DFT results

Compound, Symmetry, Theory, Result
(20-21) Lu3Tl surface, P63/mmc, DFT (r2SCAN), surface formation energy 1.07 J m⁻²
inverse spinel In2MgS4, Imma, DD-RSH-CAM with spin-orbit coupling, offset of the lowest direct gap above the band gap calculated with DD-RSH-CAM 0.00 eV
BiMg2O4, Fd-3m, DFT (r2SCAN), B_0 134 GPa
γ-MoNa2O4, -, hybrid DFT (HSE06), total magnetic moment per atom 0.00 Bohr magnetons per atom